DFT (PBEsol) gives In7N2P3As2 [Cm] a bulk modulus of 74 GPa. PET-OMat-S (machine-learned potential) gives Ni6AgBi [P4/mmm] a bulk modulus of 153 GPa. MACE-MPA-0 (machine-learned potential) gives Nb2CrRuN2 [P4mm] a bulk modulus of 239 GPa. DFT (r2SCAN) predicts that Y2Sc4P2As3Sb [Cm] has a bulk modulus of 85 GPa. SevenNet-0 (machine-learned potential) predicts that Fe3Pt4Ni2 [C2/m] has a bulk modulus of 197 GPa. DFT (r2SCAN) predicts that Hf5Nb3In4 [Cm] has a bulk modulus of 124 GPa. PET-OMAD-S (machine-learned potential) gives Ga6AlBP4Sb4 [Cm] a bulk modulus of 65 GPa. DFT (PBEsol) gives MgScPd4Sn2 [R-3m] a bulk modulus of 134 GPa. DFT (PBEsol) gives Sr2MgBiP [Cmc21] a bulk modulus of 38 GPa. HISS predicts that TiAuTl [F-43m] has a bulk modulus of 122 GPa. DFT (PBEsol) gives BaMg6Al2 [P4/mmm] a bulk modulus of 38 GPa. hybrid DFT (HSE06) predicts that La3Al2 [P4/mbm] has a bulk modulus of 44 GPa. DFT (PBEsol) gives Ta2NbW3Mo6 [Immm] a bulk modulus of 273 GPa. rVV10 gives InGa5Te4S2 [Cm] a bulk modulus of 24 GPa. DFT (r2SCAN) gives CaRuC [P4/nmm] (remark: doubtful) a bulk modulus of 61 GPa. DFT (PBEsol) gives Ca2ZrO4 [Pbam] a bulk modulus of 132 GPa. rVV10 predicts that HfTiTe4 [P2/m] has a bulk modulus of 32 GPa. DFT (PBEsol) predicts that WTi2IrO8 [Cmm2] has a bulk modulus of 250 GPa. DFT (PBEsol) predicts that La3AlGa3 [Imm2] has a bulk modulus of 55 GPa. DFT (PBEsol) gives Ta2WB6 [R-3m] a bulk modulus of 318 GPa. SevenNet-l3i5 (machine-learned potential) gives Ti5Zn2Ga5 [C2/m] a bulk modulus of 113 GPa. EAM (force field) gives Pd3Au4Cu [C2/m] a bulk modulus of 170 GPa. PET-OMat-S (machine-learned potential) gives Rh2Cu5 [C2/c] a bulk modulus of 168 GPa. SevenNet-0 (machine-learned potential) gives Pb3SnTeSSe2 [C2/m] a bulk modulus of 40 GPa. DFT (r2SCAN) gives Ba6ZrO8 [Fm-3m] a bulk modulus of 80 GPa. DFT (r2SCAN) gives CrTi2ZrN4 [R3m] a bulk modulus of 270 GPa. DFT (PBEsol) gives Ga4Ge2SeS [I-4] a bulk modulus of 61 GPa. hybrid DFT (HSE06) gives BaSrCrNbO6 [F-43m] (remark: not the ground state) a bulk modulus of 178 GPa. DFT (PBEsol) gives Ti2TaRu6Al3 [P-3m1] a bulk modulus of 238 GPa. DFT (PBEsol) predicts that NiCuTe [P4/nmm] has a bulk modulus of 115 GPa. MACE-MPA-0 (machine-learned potential) gives Pd2In3Pb [Fmm2] a bulk modulus of 65 GPa. DFT (r2SCAN) gives Al2SiS [I-42d] a bulk modulus of 72 GPa.